ordered Ge0.5Si0.5O2 (Fmmm, no. 69) was studied in PBE, where its cell volume per atom equals 19.7 Å³ per atom. Within MACE-MPA-0 (machine-learned potential), Bi1 Fe2 O6 Ru1 (R3, no. 146) is found to have a cell volume per atom of 12.4 Å³ per atom.